Simulation summary

Formula	Method	Theoretical density [g cm⁻³]	Formation energy with respect to competing phases [meV per atom]	Energy of cohesion [eV per atom]	experiment
B3 zinc monoxide	r2SCAN+rVV10	5.78	9	3.92	ZnO (P63mc): cohesive energy = 173.8 kcal/mol; ZnO (zincite, P63mc): density = 5.6 g/cm³ (synthetic)